With r²SCAN+U+rVV10, we obtain for monoclinic K2PbCuCl6 (No. 14) a field gradient Vzz (K) of -0.66 ×10²¹ V/m², a field gradient's asymmetry (K) of 0.61, a quadrupole coupling size (K) of 0.956 MHz, a highest NQR line (K) of 0.506 MHz, a field gradient Vzz (Pb) of -11.0 ×10²¹ V/m² and a field gradient's asymmetry (Pb) of 0.88.

Calculations on PtCrO4 (I41md) with DFT (r2SCAN) yield a field gradient Vzz (Cr) of -4.51 ×10²¹ V/m², a field gradient's asymmetry (Cr) of 0.30, a quadrupole coupling size (Cr) of 16.4 MHz and a highest NQR line (Cr) of 8.31 MHz.

Calculations on ScAg8Zn2 (C2/m) with DFT (r2SCAN) yield a field gradient Vzz (Sc) of 0.84 ×10²¹ V/m², a field gradient's asymmetry (Sc) of 0.77, a quadrupole coupling size (Sc) of 4.45 MHz, a highest NQR line (Sc) of 0.893 MHz, a field gradient Vzz (Zn) of -1.24 ×10²¹ V/m² and a field gradient's asymmetry (Zn) of 0.62.

Calculations on monoclinic Cs2Zn3I8 (No. 8) with r²SCAN+rVV10 yield a field gradient Vzz (Cs) of 4.58 ×10²¹ V/m², a field gradient's asymmetry (Cs) of 0.48, a quadrupole coupling size (Cs) of 0.379 MHz and a highest NQR line (Cs) of 0.079 MHz.

With DFT (r2SCAN), we obtain for Sc8MgC5 (C2/m) a field gradient Vzz (Mg) of 1.02 ×10²¹ V/m², a field gradient's asymmetry (Mg) of 0.88, a quadrupole coupling size (Mg) of 4.89 MHz and a highest NQR line (Mg) of 1.32 MHz.

Calculations on shandite-type Ni3Sn2S2 (R-3m) with DFT (r2SCAN) yield a field gradient Vzz (Ni) of -0.80 ×10²¹ V/m², a field gradient's asymmetry (Ni) of 0.99, a quadrupole coupling size (Ni) of 3.12 MHz, a highest NQR line (Ni) of 1.80 MHz, a field gradient Vzz (S) of -0.37 ×10²¹ V/m² and a field gradient's asymmetry (S) of 0.00.

With r²SCAN+U, we obtain for cubic Cs2RbWF6 (No. 225) a field gradient Vzz (Cs) of 0.00 ×10²¹ V/m², a field gradient Vzz (Rb) of 0.00 ×10²¹ V/m², a field gradient Vzz (W) of 0.00 ×10²¹ V/m², a field gradient Vzz (F) of 6.68 ×10²¹ V/m² and a field gradient's asymmetry (F) of 0.00.

Calculations on Li2Ni3TeO8 (C2/m) with r²SCAN+U yield a field gradient Vzz (Li) of 0.027 ×10²¹ V/m², a field gradient's asymmetry (Li) of 0.76, a quadrupole coupling size (Li) of 0.026 MHz, a highest NQR line (Li) of 0.014 MHz, a field gradient Vzz (Te) of -5.60 ×10²¹ V/m² and a field gradient's asymmetry (Te) of 0.37.

With r²SCAN+rVV10, we obtain for monoclinic Li2Tl3InI6 (No. 12) a field gradient Vzz (Li) of -0.051 ×10²¹ V/m², a field gradient's asymmetry (Li) of 0.27, a quadrupole coupling size (Li) of 0.049 MHz, a highest NQR line (Li) of 0.025 MHz, a field gradient Vzz (In) of 2.64 ×10²¹ V/m² and a field gradient's asymmetry (In) of 0.49.

Calculations on orthorhombic BaAg6In6 (No. 71) with DFT (r2SCAN) yield a field gradient Vzz (Ba) of -2.70 ×10²¹ V/m², a field gradient's asymmetry (Ba) of 0.91, a quadrupole coupling size (Ba) of 15.4 MHz and a highest NQR line (Ba) of 8.71 MHz.

With DFT (r2SCAN), we obtain for orthorhombic La2In3Sn3 (No. 47) a field gradient Vzz (La) of -1.17 ×10²¹ V/m², a field gradient's asymmetry (La) of 0.87, a quadrupole coupling size (La) of 5.82 MHz and a highest NQR line (La) of 1.15 MHz.

Calculations on Ag3PaCl8 (C222) with r²SCAN+rVV10 yield a field gradient Vzz (Pa) of 16.9 ×10²¹ V/m² and a field gradient's asymmetry (Pa) of 0.84.

With r²SCAN+U, we obtain for β-NiUO4 a field gradient Vzz (Ni) of -7.07 ×10²¹ V/m², a field gradient's asymmetry (Ni) of 0.07, a quadrupole coupling size (Ni) of 27.7 MHz and a highest NQR line (Ni) of 13.9 MHz.

With r²SCAN+rVV10, we obtain for monoclinic RbLiTlSe2 (No. 12) a field gradient Vzz (Rb) of -2.74 ×10²¹ V/m², a field gradient's asymmetry (Rb) of 0.62, a quadrupole coupling size (Rb) of 8.83 MHz, a highest NQR line (Rb) of 4.69 MHz, a field gradient Vzz (Li) of 0.09 ×10²¹ V/m² and a field gradient's asymmetry (Li) of 0.58.

With DFT (r2SCAN), we obtain for tetragonal CaTa2Al4 (No. 139) a field gradient Vzz (Ca) of 1.40 ×10²¹ V/m², a field gradient's asymmetry (Ca) of 0.00, a quadrupole coupling size (Ca) of 1.38 MHz, a highest NQR line (Ca) of 0.296 MHz, a field gradient Vzz (Ta) of -25.9 ×10²¹ V/m² and a field gradient's asymmetry (Ta) of 0.00.

Calculations on tetragonal SrMg2Pt2 (No. 139) with DFT (r2SCAN) yield a field gradient Vzz (Sr) of 5.63 ×10²¹ V/m², a field gradient's asymmetry (Sr) of 0.00, a quadrupole coupling size (Sr) of 41.6 MHz, a highest NQR line (Sr) of 6.93 MHz, a field gradient Vzz (Mg) of 0.41 ×10²¹ V/m² and a field gradient's asymmetry (Mg) of 0.00.